Calculated properties

* α-cristobalite SiO$_{2}$(101) with a single-silanol density of 4.9 nm⁻², reaction Si-O-H* + SiCl4 → Si-O-SiCl3* + HCl (next cycle's ligand exchange; following O-H* + SiCl4 → O-SiCl3* + HCl and then O-SiCl3* + H2O → O-SiCl2(OH)* + HCl and then O-SiCl2(OH)* + H2O → O-SiCl(OH)2* + HCl and then O-SiCl(OH)2* + H2O → O-Si(OH)3* + HCl; the grafted Si is bonded to one O of the surface), A$_{cell}$ = 1.63 nm²: transition-state theory on rev-vdW-DF2//r2SCAN+rVV10 (remark: r2SCAN+rVV10 missed its lab check on barriers; a higher saddle may lie on the way) log10 of the rate constant of crossing the barrier in s⁻¹ (from the adsorbed state, 300 °C) 5.6, log10 of the rate constant of crossing the barrier in s⁻¹ (from the adsorbed state, 400 °C) 6.5
* otherwise H-covered Ge(001)-2×1, reaction SiH3* + H* → SiH2* + H2(g) (elimination from an adsorbed fragment; the group's H leaves with the other site's H) at neighbouring atoms of two dimers in one row (Ge-SiH3 and Ge-H), 2.56 nm² cell: transition-state theory on HSE06-D3(BJ)//r2SCAN+rVV10 (remark: not checked against measurements) log10 of the rate constant of crossing the barrier in s⁻¹ (300 °C) -5.9, log10 of the rate constant of crossing the barrier in s⁻¹ (400 °C) -2.7, log10 of the rate constant of crossing the barrier in s⁻¹ (500 °C) -0.4
* Si(001)-(2×1):H surface, apart from the reacting sites, reaction Si4H10(g) → Si2H5* + Si2H5* (dissociative adsorption) at the two atoms of one dimer (bare Si and bare Si), in-plane supercell area 2.36 nm²: transition-state theory on HSE06-D3(BJ)//r2SCAN+rVV10 with a ωB97M-V cluster correction (remark: r2SCAN+rVV10 missed its lab check on barriers; a lower path may exist) log10 of the rate constant of crossing the barrier in s⁻¹ (from the adsorbed state, 800 °C) 9.8, log10 of the rate constant of crossing the barrier in s⁻¹ (from the adsorbed state, 1000 °C) 10.3